Simulation summary

[r2SCAN+rVV10] α-cristobalite SiO2(101) with a single-silanol surface concentration of 4.9 × 10¹⁴ cm⁻², reaction O-AlEt2* + N2H4 → O-AlEt(NHNH2)* + C2H6 (co-reactant's ligand exchange; following O-H* + AlEt3 → O-AlEt2* + C2H6; the grafted Al is bonded to one O and one OH of the surface), simulation cell of area 1.63 nm² (remark: charges from the smooth valence density): net charge on the reacting O atom from Bader analysis of the transition state = -1.50 e, net charge on the reacting Al atom from Bader analysis of the transition state = 2.38 e, net charge on the reacting C atom from Bader analysis of the transition state = -0.56 e, net charge on the reacting N atom from Bader analysis of the transition state = -1.06 e